DFT results

When tungsten at an interstitial site (W_i) in cubic Sc2O3 (space group Ia-3) is calculated with r2SCAN meta-GGA (remark: the spin is unsure; a lower state may be missing), the μ_W in the PAW sphere at defect charge state q = +5 is 0.66 μB, the μ_W in the PAW sphere at defect charge state q = +4 is 1.39 μB, the μ_W in the PAW sphere at defect charge state q = +3 is 2.07 μB and the μ_W in the PAW sphere at defect charge state q = +1 is 0.72 μB.